DFT results

We ran HSE06 on BiSbNb2O8 in P-1 (remark: doubtful: it includes the strain energy of another functional's geometry) and found that its ΔE_mix vs. P-1 BiNbO4 and P-1 SbNbO4 is -6.072 meV per atom.